{"formula": "Si3Ge", "sg": "#156", "xc": "DFT-r2SCAN", "ΔH_mix from the P63/mmc end members Si and Ge [meV atom⁻¹]": 7.924}